First-principles data

According to DFT (r2SCAN), SrSnO3 (space group R-3c, rhombohedral) has an average Bader volume per Sr atom of 16.1 Å³, an average Bader volume per Sn atom of 9.5 Å³ and an average Bader volume per O atom of 13.6 Å³.

According to DFT (r2SCAN), Ni15ZnSn4 (space group P4/mmm, tetragonal) has a magnetization of 0.11 T and a spin polarisation P(EF) of -62 %.

At the DFT (r2SCAN) level, Pt3Zn2 (space group P4/mmm, tetragonal) shows an orbital-resolved DOS at EF for Pt 5d (eV⁻¹ per Pt atom) of 0.47 and an orbital-resolved DOS at EF for Zn 3d (eV⁻¹ per Zn atom) of 0.009.

According to DFT (r2SCAN), Sc6SbAs2Se3 (space group C2/m, monoclinic) has an orbital-resolved DOS at EF for Sc 3d (eV⁻¹ per Sc atom) of 0.72, an orbital-resolved DOS at EF for Sb 5s (eV⁻¹ per Sb atom) of 0.004, an orbital-resolved DOS at EF for Sb 5p (eV⁻¹ per Sb atom) of 0.10, an orbital-resolved DOS at EF for As 4s (eV⁻¹ per As atom) of 0.003, an orbital-resolved DOS at EF for As 4p (eV⁻¹ per As atom) of 0.046 and an orbital-resolved DOS at EF for Se 4p (eV⁻¹ per Se atom) of 0.062.